Calculated properties

DFT-LDA predicts that Cd2BeSe3 (P3m1) has a heat of formation of -0.45 eV per atom.